Calculated properties

compound & symmetry & system & method & remark & result \\
\hline
adsorbed Ru monomer on compressively strained Cu(100) (1.5%, biaxial) & - & - & DFT-PBEsol & not checked against measurements & hopping diffusion barrier in the easiest direction 0.886 eV; barrier for exchange with a surface atom 0.870 eV \\
SiC & F-43m & P on C's site at the intrinsic stacking fault on (111), charge +1 & PBEsol on rescaled r2SCAN geometries (VASP) & not checked against measurements; uncertain by about 0.01 eV from the potential step across the fault & segregation energy (on the site nearest the fault plane, negative if bound, from the side of the polar fault on which the guest's energy is lower) 0.145 eV; segregation energy (on the lowest site near the fault, negative if bound, from the side of the polar fault on which the guest's energy is lower) -0.033 eV \\